Computed values

At the optB88-vdW//rev-vdW-DF2 level, the reaction Pt(CH3)3Cp(g) + 8 N2H4(g) → Pt(s) + 8 HCN(g) + 7 H2(g) + 8 NH3(g) (remark: this method missed its lab check, putting depositions too far uphill) shows an electronic reaction energy ΔEr of 0.41 eV, a reaction free energy at 200 °C with each gas at 1 bar of -11.24 eV, a reaction free energy at 300 °C with each gas at 1 bar of -13.19 eV and a reaction free energy at 400 °C with each gas at 1 bar of -15.16 eV.
At the HSE06 level, O-vacancy defect near the interface of an amorphous HfO2 film on amorphous In2O3 (within a-In2O3, 3.7 Å beyond interface 1, first shell of 3 In) (remark: one site in one model; a metastable level; the glass itself may hold the carrier; this method missed its lab check) shows a (+1/0) charge transition level above the a-In2O3 VBM of 1.68 eV, a (+1/0) charge transition level below the CBM of amorphous In2O3 of 0.36 eV, a (+1/0) charge transition level above the a-HfO2 VBM of 1.92 eV and a (+1/0) charge transition level below the CBM of amorphous HfO2 of 3.64 eV.
At the RPBE//r2SCAN+rVV10 level, the removal of one surface atom as AlBr3(g) on initially bare Al(100), after adsorbing 9.4 Br per nm² (1.27 nm² cell) (remark: not checked against measurements; a rebuilt layer, which a real surface needn't reach; an upper bound) shows an energy of removal at the most favourable site found, using surface ligands where any are needed of -0.14 eV.
According to rev-vdW-DF2, TiF4* dissociation to TiF3* and F* on C54-phase TiSi2(131) with mixed Si/Ti termination (indexed with a < b < c) (remark: the barrier may be too low, as DFT didn't follow the whole path) has a transition-state Ti–F bond length for the bond being broken of 3.04 Å, a magnitude of the TS imaginary frequency with the slab atoms held fixed of 50 cm^-1, a Q_ads^TS (Bader, net) of -0.66 e and an E_ZPE(TS) − E_ZPE(IS) of -0.01 eV.